Computed values

bare Cu(110) surface, surface Cu atom (bonded to 11 Cu, and to Si of the adsorbate; 1.2 Å below the adsorbate-free surface's top heavy atom) beside the adsorbed product of the step SiH2Cl2 → SiH2Cl* + Cl*, surface coverage 0.93 nm⁻² by r²SCAN ΔSCF on r²SCAN+rVV10 geometries (remark: its lab check passed, but had no case like this; the product may have lower forms) -> Cu 2p3/2 binding energy (referenced to the Fermi level, calibrated to one measured line) 933.09 eV, XPS chemical shift of Cu 2p3/2 from the substrate component 0.29 eV, initial-state component of the Cu 2p3/2 binding energy shift with respect to the substrate line 0.39 eV, screening component of the substrate-referenced copper 2p3/2 binding-energy shift -0.10 eV